Calculated properties

According to r2SCAN, Sn2Ge5Se2Te5 in Cm has a length of lattice vector a of 7.805 Å, a lattice constant b of 4.204 Å and a c lattice constant of 24.31 Å.